According to optB88-vdW//r2SCAN+rVV10, the reaction O-H* + HfCp(NMe2)3 → O-Hf(C5H5)(NMe2)2* + HNMe2 (HfCp(NMe2)3 = (cyclopentadienyl)tris(dimethylamido)hafnium) at a full inhibitor layer of butylamine (bound by BuNH2 + OH* → C4H10N* + H2O; 4.2 per nm²), less one molecule per cell, on a-HfO2 (6.7 OH/nm²) (slab cell with a surface area of 1.19 nm²) (remark: not checked against measurements; a surface atom is drawn up, over an unknown barrier; one patch of a glass that a learned potential made; the top may be a constrained point on the way into the layer) has a transition-state energy (relative to the separated reactants) of 0.21 eV and a shift of the transition-state energy by the inhibitor (inhibited less uninhibited surface, each at its best site) of 1.95 eV.

At the r2SCAN ΔSCF on r2SCAN+rVV10 geometries level, a C atom (in C4F6, which has no bond to the surface; bonded to F and 2 C; one of 2 alike) of reacted octafluorocyclobutane (split into C4F6 (with no bond to the surface) and 2 × F (on Si)) on clean Si(100)-p(2×2) surface with asymmetric dimers (at a coverage of 0.85/nm²) (remark: not checked against measurements; other products may be lower) shows an initial-state part of the C 1s shift (relative to C bonded to 2 F and 2 C in gaseous C4F8) of -1.90 eV.

According to DFT-PBEsol, a random distribution of interstitial oxygen in NiSi2 (space group Fm-3m) (N_defects/N_sites = 2.9/100) has a shortest distance from O to the nearest O of 2.71 Å, a shortest distance from O to the nearest Ni of 1.88 Å, a shortest distance from O to the nearest Si of 1.68 Å, a shortest distance from Ni to the nearest Ni of 3.41 Å, a shortest distance from Ni to the nearest Si of 2.15 Å and a shortest distance from Si to the nearest Si of 2.41 Å.

According to binary-encounter-Bethe (BEB) theory on Hartree-Fock orbitals with an ωB97M-V threshold, gaseous ZrCpMe (name: (cyclopentadienyl)(methyl)zirconium) (remark: not checked against measurements; Hartree-Fock's electronic state may differ from DFT's) has a peak total electron-impact ionization cross section of 19.7 Å² and an electron energy at the peak of the ionization cross section of 68 eV.

At the PBEsol + Boltzmann transport with a constant mean free path level, Ni4YB (space group P6/mmm) (r²SCAN geometry) (remark: the same calculation in r2SCAN missed its lab check; a component's sign depends on the scattering that is assumed; so anisotropic that a polycrystal's value can lie far from the mean) shows an ordinary weak-field Hall coefficient at 295 K (negative if electron-like) (field along a) of 0.584 ×10⁻¹⁰ m³/C, an ordinary weak-field Hall coefficient at 295 K (negative if electron-like) (field along c) of 0.191 ×10⁻¹⁰ m³/C and an ordinary weak-field Hall coefficient at 295 K (negative if electron-like) (averaged over directions) of 0.453 ×10⁻¹⁰ m³/C.

According to hybrid DFT (HSE06), zirconium atom replacing hafnium in a free-standing 1T-HfSe2 monolayer (remark: not checked against measurements) has a formation energy when neutral (from hcp Zr and hcp Hf) of -0.05 eV.

According to LAK on r2SCAN geometries, an H atom (neighbours Zn at 1.71 Å (which has 3 O), Ga at 1.76 Å (4 O); nearest O at 2.45 and 2.56 Å) at an O vacancy holding one H (charge 0; as H on metal; the missing O was bonded to 2 Ga and 2 Zn; nearest metals Zn at 1.7 Å, Ga at 2.1 Å, Zn at 2.4 Å, Ga at 2.5 Å and Ga at 3.5 Å) in amorphous Ga-Zn oxide (Ga:Zn = 2:1) (remark: a learned potential made the glass; this form is never the stable one in HSE06) has a net s spin on the atom (in its PAW sphere) of 0.001 electrons.

At the r2SCAN+rVV10 level, the reaction Ru(EtCp)2 → C14H17Ru* + H* (by C-H scission; Ru(EtCp)2 = bis(ethylcyclopentadienyl)ruthenium) at a full inhibitor layer of acetic acid (bound by AcOH + OH* → C2H3O2* + H2O; 5.6 per nm²) on Cu2O(100) with 5.6 bridging OH per nm² (a model of copper's native oxide) (1.43 nm² cell) (remark: other bonds change too) shows a reacting H-O distance at the transition state of 1.17 Å, a reacting C-Cu distance at the transition state of 2.11 Å and a reacting C-H distance at the transition state of 1.51 Å.

At the r2SCAN+rVV10 level, HfI4 adsorbed on a full inhibitor layer of pyridine (bound by pyridine → C5H4N* + ½ H2; 4.7 per nm²), less one molecule per cell, on bare W(110) slab (slab cell with a surface area of 1.48 nm²) (remark: not checked against measurements; it binds more strongly between the inhibitors) shows a molecular adsorption energy (negative if bound) of -1.22 eV.

At the optB88-vdW//r2SCAN+rVV10 level, the reaction MoCp2H2 → C10H11Mo* + H* (by C-H scission, with the H going to the surface's N; MoCp2H2 = bis(cyclopentadienyl)dihydridomolybdenum) on TiN (100), bare (slab cell with a surface area of 1.16 nm²) (remark: r2SCAN+rVV10 missed its lab check on barriers; a higher saddle may lie on the way; crowded by its periodic images; the adsorbed molecule has a nearly broken bond) shows an activation barrier (from the adsorbed state) of 1.30 eV.

According to HSE06 (relaxed in HSE06), O interstitial in an amorphous Ga-Zn mixed oxide (Ga:Zn = 5:1 by moles of metal) (at a site where it rests at charge 0 as a peroxide ion, with O bonded to Ga at 1.94 Å, Ga at 2.27 Å, and O bonded to Ga at 1.92 Å, Zn at 2.25 Å, Ga at 2.32 Å, Fermi level at the conduction band minimum, against ½O2) (remark: a learned potential made the glass; not checked against measurements, and a related check on crystals missed; one site in one model) has a formation energy (charge 0) of 1.39 eV, a formation energy (charge -1) of -0.50 eV and a formation energy (charge -2) of -2.36 eV.

According to r2SCAN+rVV10, a shorted capacitor of polar (Pca21) Hf0.5Zr0.5O2 (001) between Ti-ended TiN(111) electrodes (8 cation planes thick, ordered alloy, rock-salt TiN strained to fit the film, abrupt single-domain model, polarization counted from cubic fluorite, with 1/2 F added for each outermost cation at its top interface, polarized toward the top interface, at the interface that the polarization points toward) (remark: not checked against measurements; the film reconstructed here) has a distance from the film's outermost cations to the electrode's first plane of 2.65 Å, a buckling of the electrode's first plane of 0.25 Å, a Bader charge of the nearer half of the electrode of 6.78 e/nm², a mean Bader charge of the film's outermost F of -0.82 e, a mean Bader charge of the film's outermost O of -1.41 e and a greatest height of the film's F beyond its outermost cations of 1.46 Å.